{"formula": "NbCu5", "sg": "F-43m", "xc": "PBEsol", "polarization-averaged intraband plasma energy [eV]": 2.127, "ρ_0λ averaged over transport directions [10⁻¹⁶ Ω m²]": 25.53, "ν_VRH": 0.310, "speed of sound (longitudinal, polycrystalline) [km/s]": 5.587, "speed of sound (shear waves, polycrystal) [km/s]": 2.929, "Debye characteristic temperature from elastic data [K]": 420.6}
{"formula": "rhombohedral Ge2Bi2Se5", "sg": "R3m, #160", "xc": "HSE06", "calculated electronic band gap [eV]": 0.23}
{"formula": "Ga3PO7", "sg": "R3m", "xc": "r2SCAN", "⟨ε_∞⟩": 3.209, "long-wavelength index of refraction (isotropic average)": 1.792, "double refraction (n_e − n_o)": 0.015}
{"formula": "rhombohedral AgLi3Cl4", "sg": "R3m, #160", "xc": "PET-OMat-S (machine-learned potential)", "ΔE_f [eV/atom]": -1.63}
{"formula": "tetragonal SnCd2GeP4", "sg": "I-4, #82", "xc": "MACE-MPA-0+D3(BJ) (machine-learned potential)", "remark": "without LO-TO splitting", "top zone-centre optical mode [cm^-1]": 343}
{"formula": "tetragonal ordered Sn0.5Ge0.5O2", "sg": "I-4m2, #119", "case": "-2.4% equibiaxial strain in (001)", "xc": "r2SCAN", "cell parameter a [Å]": 3.771, "c lattice constant [Å]": 9.965, "mass per unit volume [g/cm^3]": 5.984, "mean NN distance [Å]": 1.913, "shortest Ge–neighbor distance in the first coordination shell [Å]": 1.886, "distance from germanium to the furthest atom in its first coordination sphere [Å]": 1.920}
{"formula": "rhombohedral Ca3SiO5", "sg": "R3m", "case": "+0.5% uniaxial strain along [0001]", "xc": "r2SCAN", "E_strained − E_unstrained [meV per atom]": 0.154, "uniaxial stress σ (positive in tension) [GPa]": 0.729}
{"formula": "Y2ZrP3", "sg": "I4/mmm", "case": "+1% biaxial strain in the (001) plane", "xc": "PBEsol", "electronic DOS in a window of about ±0.2 eV centered on the Fermi energy [states/eV per atom]": 0.263, "E_strained − E_unstrained [meV per atom]": 3.506, "average in-plane stress (tensile positive) [GPa]": 2.722}
{"formula": "rhombohedral InAsO3", "sg": "R3m, #160", "xc": "r2SCAN", "V/N [A^3/atom]": 15.6}
{"formula": "cubic CuPdYMg", "sg": "F-43m, #216", "xc": "SevenNet-l3i5 (machine-learned potential)", "remark": "without LO-TO splitting", "top zone-centre optical mode [cm^-1]": 210}
{"formula": "Y2B2O4SeS", "sg": "Cm", "xc": "PBEsol", "static k value": 10.2}
{"formula": "trigonal RhNaTe2", "sg": "P-3m1, #164", "xc": "PBEsol", "remark": "doubtful", "lowest Γ-point phonon frequency excluding acoustic modes (imaginary reported as negative) [cm^-1]": 126.8}